{"formula": "the intermediate in the aqueous cleavage of the Si-O bond of SiF2-O in the ring SiF2O(SiH2O) (a cluster model of strained SiO2) by HF with H3O⁺", "case": "3 further explicit waters, etchant at 1 mol/L, its parts already together, associative path; at this point: adduct", "xc": "ωB97M-V/SMD//B3LYP-D4", "Si-O Wiberg bond order (bond to the leaving group)": 0.40, "intrinsic atomic orbital charge on the central Si [e]": 2.02, "intrinsic atomic orbital charge on the leaving O [e]": -0.97}